Simulation summary

| formula | symmetry | case | method | remark | result |
|---|---|---|---|---|---|
| H/Si0.5Ge0.5(100)-(2×1) with two H per dimer (one on each atom) | - | band of the Ge-H stretch of GeH bonded to Ge and two Si (one mode per cell) at the reacting site before the step Si-H* + Hf(NMe2)4 → Si-Hf(NMe2)3* + HNMe2, in-plane cell area of 1.2 nm² | DFT-PBEsol | one random arrangement of the alloy | bond length averaged over the stretching bonds 1.547 Å |
| hexagonal VN | #187 | Co diffusion via vacancies, occupying the N lattice site, associated with a missing N atom | DFT-r2SCAN | not checked against measurements | E_b(solute–vacancy), with E_b > 0 for attraction 1.21 eV |
| orthorhombic (Pca2_1) Hf0.5Zr0.5O2(001) ferroelectric capacitor with O-terminated RuO2(100) electrodes at zero bias | - | 8 cation planes thick, ordered alloy, rutile RuO2 strained to fit the film, abrupt single-domain model, polarization counted from cubic fluorite, polarized from bottom to top, with one O vacancy in the outermost layer at the bottom interface, one per 79 Å², neutral cell | PBEsol with a finer k-mesh on r2SCAN+rVV10 geometries | not checked against measurements; an energy is sensitive to spin; the film became distorted at an interface | ΔE_vac (ref. O2, 0 K, uncorrected) 1.88 eV |
| gaseous GeCl2(py) | - | name: dichloro(pyridine)germanium | ωB97X-D3(BJ) | - | zero-point energy E_ZP 2.570 eV |
| Ge-doped 3C-SiC (F-43m, 7.6×10²⁰ cm⁻³, 1.56% of C sites substituted) | - | periodic dopants in the neutral charge state, lattice vectors of the r2SCAN-relaxed undoped host, spin-orbit effects omitted | HSE06 on r2SCAN geometries | not checked against measurements; the valence band edge is ill-defined | mean energy of the Ge p level in the valence band (above the valence band edge) -0.19 eV; bottom of the Ge p level in the valence band (above the valence band edge) -0.22 eV; top of the Ge p level in the valence band (above the valence band edge) -0.17 eV; filling of the Ge p level in the valence band 100 %; share on Ge of the Ge p level in the valence band 31 % |
| isolated neutral Pd–Pb atom pair | - | zero of energy at infinitely separated atoms, lowest electronic state obtained | scalar-relativistic ωB97M-V | not checked against measurements | pair potential V(r) at r = 0.4 Å 8363.2 eV; pair potential V(r) at r = 0.45 Å 5844.6 eV; pair potential V(r) at r = 0.5 Å 4219.6 eV; pair potential V(r) at r = 0.6 Å 2359.4 eV; pair potential V(r) at r = 0.7 Å 1366.7 eV; pair potential V(r) at r = 0.8 Å 810.8 eV |
| gaseous Ru(EtCp) | - | name: (ethylcyclopentadienyl)ruthenium | r2SCAN-D4//ωB97X-D3(BJ) | - | quartet-state electronic energy with respect to the doublet state 0.35 eV |
| bare, unpassivated amorphous InGaZnO4 | - | N atom (bonded to H and 2 Si, and to Ga of the surface; donating an H bond to O) of intact adsorbed SiMe3(NHSiMe3), adsorbate coverage of 0.86 per nm² | r2SCAN+rVV10 | one small patch, and a learned potential made the glass; a bond of the surface opens | nitrogen–hydrogen bond length 1.05 Å; N-Si bond length (min) 1.83 Å; longest N-Si bond distance 1.84 Å; N(adsorbate)-Ga(surface) bond distance 1.99 Å; H···O hydrogen-bond length (as donor) 1.85 Å; height h above the top non-H atom of the adsorbate-free slab 0.1 Å |
| orthorhombic IrGe | #62 | r²SCAN geometry, b < a < c setting | DFT-PBEsol | - | product of bulk resistivity and electron mean free path for current along a, with constant mean free path 18.3 ×10⁻¹⁶ Ω m²; ρλ along the b axis at constant λ 7.75 ×10⁻¹⁶ Ω m²; ρ₀λ product along c (constant mean free path approximation) 11.5 ×10⁻¹⁶ Ω m²; ρλ product (constant mean free path, from the direction-averaged conductivity) 11.1 ×10⁻¹⁶ Ω m² |
| three-coordinated Si defect (2 × Si, 1 × O neighbors) near the interface of Si(001) with a SiO2/HfO2 stack, SiO2 next to the Si | - | 0.6 Å into the Si from interface 1, the upper (001) face of Si against SiO2, total charge 0, reaction: Si-H → bare Si + H on a nearby anion | r2SCAN + transition-state theory with a kT/h prefactor | one path at one site in one model; the same calculation in HSE06 missed its lab check | log10 k_f (k_f in s⁻¹, ZPE-corrected) at 125 °C -30.0; log10 k_f (k_f in s⁻¹, ZPE-corrected) at 400 °C -12.2 |
| adsorbed Ni cluster of size n = 2 on Si(111) whose top Si atoms each carry one H | - | most stable isomer identified, with any surface reaction | rev-vdW-DF2 | the same calculation in r2SCAN+rVV10 missed its lab check; it reacts with the surface, and a lower structure may well be missing | formation energy per atom relative to the bulk metal 1.05 eV |
| orthorhombic Pbca (antipolar) Hf0.5Zr0.5O2 doped with Si at a 6.25% cation-site fraction and made O-deficient by uncompensated vacancies on 3.12% of O sites | - | 0 GPa, Hf15Zr15Si2O62 quasirandom supercell, single configuration | r2SCAN+rVV10 | - | effective number of nearest neighbors of Si 3.7; average first-shell bond length of Si 1.764 Å; effective number of nearest neighbors of Hf 6.7; average first-shell bond length of Hf 2.129 Å; effective number of nearest neighbors of Zr 6.4; average first-shell bond length of Zr 2.139 Å |
| adsorbed layer of P atoms on Mo(110) | - | in-plane cell area 1.12 nm² | optB88-vdW//rev-vdW-DF2 | - | ΔE_f per adsorbate at 14.3 nm^-2 vs. PH3(g) and H2(g), mean -1.24 eV; ΔE_f per adsorbate at 15.2 nm^-2 vs. PH3(g) and H2(g), mean -1.13 eV |
| AlN(10-10) surface with each top-layer Al capped by one NH2 and each top-layer N by one H | - | band of the bend of NH bonded to Al and Hf (the lower in wavenumber of 2 such; one mode per cell) at the reacting site after the step N-H* + HfCl4 → N-HfCl3* + HCl, in-plane cell area of 0.9 nm² | DFT-PBEsol | not checked against measurements; the product may have lower forms; rough, from few k-points | IR intensity per cell summed over both in-plane directions 85 km/mol |
| bare copper(111) | - | RuO4 adsorbed on a full inhibitor layer of acetic acid (bound by AcOH → C2H3O2* + ½ H2; 6.7 per nm²), less one molecule per cell,, A = 1.48 nm² per cell | transition-state theory on optB88-vdW//r2SCAN+rVV10 | not checked against measurements; the inhibitors move aside, over an unknown barrier; with estimated vibrations | k_B T² d ln k_des/dT for molecular desorption at 250 °C 1.74 eV; log10 of the first-order rate constant for molecular desorption in s⁻¹ at 150 °C -3.7; log10 of the first-order rate constant for molecular desorption in s⁻¹ at 250 °C 0.3; log10 of the first-order rate constant for molecular desorption in s⁻¹ at 350 °C 2.9 |
| reaction AlH(CH3)2* → AlH(CH3)* + CH3* on Al-terminated θ-CuAl2(001) precovered with 15.7 Al per nm² | - | in-plane cell area 1.46 nm² | optB88-vdW//rev-vdW-DF2 | this method puts whole depositions too far uphill | reaction energy with each species adsorbed separately -0.09 eV |
| gaseous Zr(NMe2) | - | name: (dimethylamido)zirconium | r2SCAN-D4//ωB97X-D3(BJ) | a ground state's spin is unsure | quartet-state electronic energy with respect to the doublet state -0.06 eV |
| the gas-phase dissociative electron attachment e⁻ + CF3CF=CH2 → CF3CCH2 + F⁻ | - | parent molecule: 2,3,3,3-tetrafluoropropene | r2SCAN-D4//ωB97X-D3(BJ) | not checked against measurements | 0 K thermochemical threshold energy 1.85 eV |
| monoclinic ordered Ga0.125Al0.875N | #8 | Ni(Ga), ordered phase of the alloy, optimal growth conditions for incorporation, chemical potentials of -0.66 eV (Ni) and -0.27 eV (Ga) relative to their elemental references | r2SCAN with HSE06 band edges | not checked against measurements | energy of formation for net charge +2 with the electron chemical potential at the VBM 2.60 eV; energy of formation for net charge +1 with the electron chemical potential at the VBM 2.70 eV; energy of formation for net charge 0 with the electron chemical potential at the VBM 3.39 eV; energy of formation for net charge -1 with the electron chemical potential at the VBM 5.99 eV; energy of formation for net charge -2 with the electron chemical potential at the VBM 10.80 eV; formation energy ΔE_f with the Fermi level at the center of the bandgap 3.38 eV |
| an As dangling bond (backed by one Al, one Ga and one In) with added F near the interface of Al2O3 on As-terminated In0.5Ga0.5As(001) | - | 0.8 Å into the In0.5Ga0.5As from interface 2, the lower As-terminated (001) face of In0.5Ga0.5As against Al2O3 | DFT-r2SCAN | one site in one model; shallow levels aren't counted; a lower structure may be missing; the passivant doesn't stay bonded at the defect; the defect moves or rebonds away from this site | stable charge state q at E_F = E_V (In0.5Ga0.5As) -1 e; charge state with the lowest formation energy for E_F at the CBM of In0.5Ga0.5As -2 e |
| AlF3 in the amorphous phase | - | ligand transfer F* + Hhfac → hfac* + HF, which hands hfac to a top Al atom (originally bonded to 5 F), surface area of 1.39 nm² per cell | transition-state theory on ωB97M-V//r2SCAN+rVV10 | r2SCAN+rVV10 missed its lab check on barriers; a higher saddle may lie on the way; a lower path may exist; one site of one small amorphous model; the barrier may be largely the molecule's release from another site; the products lie above the transition state | log10 of the surface reaction rate constant in s⁻¹ at 150 °C, from the adsorbed state -5.4; log10 of the surface reaction rate constant in s⁻¹ at 250 °C, from the adsorbed state -1.8; log10 of the surface reaction rate constant in s⁻¹ at 350 °C, from the adsorbed state 0.7 |
| Rh | Fm-3m | dissolved Ir | DFT-r2SCAN | this method missed its lab check on differences between solutes | Q_vac (equilibrium, from the most stable site) 4.10 eV |
| gaseous Al(CF3)2 | - | name: bis(trifluoromethyl)aluminium | ωB97M-V//ωB97X-D3(BJ) | - | weight of Al-centered 3s orbitals in the relaxed anion's excess-electron orbital 43 %; weight of Al-centered 3p orbitals in the relaxed anion's excess-electron orbital 36 %; weight of C-centered 2p orbitals in the relaxed anion's excess-electron orbital 6 %; weight of F-centered 2p orbitals in the relaxed anion's excess-electron orbital 6 %; weight of C-centered 2s orbitals in the relaxed anion's excess-electron orbital 5 %; fraction of the excess-electron orbital not spanned by the occupied free-atom shells at the anion equilibrium geometry 5 % |
| hydroxylated monoclinic HfO2(-111), with 2.3 terminal OH and 2.3 bridging OH per nm² | - | Zr atom (bonded to 3 N and 5 C) of intact adsorbed ZrCp(NMe2)3, coverage 0.76 per nm² | PBEsol ΔSCF on r2SCAN+rVV10 geometries | its lab check passed, but had no case like this; its calibration, in a metal, may not carry over; less sure for a transition metal in a compound | Zr 3d5/2 BE (vs. E_vac of the adsorbate-free surface, one-point calibration to experiment) 185.88 eV |